First-principles data

Within DFT-LDA, plattnerite (lead dioxide) (ε_[100] = -0.75%, uniaxial) is found to have a strain energy per atom of 0.098 meV atom⁻¹ and a uniaxial stress σ (positive in tension) of -0.315 GPa. TaAsO₅ (P4/nmm) (under uniaxial strain of -3.6% in the [110] direction, other dimensions fixed) was studied in r2SCAN meta-GGA, where its strain energy per atom equals 12.66 meV atom⁻¹ and its uniaxial stress σ (positive in tension) equals -8.928 GPa. Within SevenNet-l3i5 (machine-learned potential), AgMgSe₂O₆ (C2/m) (ε_[100] = -1.2%, uniaxial) is found to have a strain energy per atom of 0.208 meV atom⁻¹ and a uniaxial stress σ (positive in tension) of -0.356 GPa. Within optB88-vdW, PdCs₂H₄ (P4₂/mnm) (ε_[001] = +3.6%, uniaxial) is found to have a strain energy per atom of 1.260 meV atom⁻¹ and a uniaxial stress σ (positive in tension) of 0.478 GPa.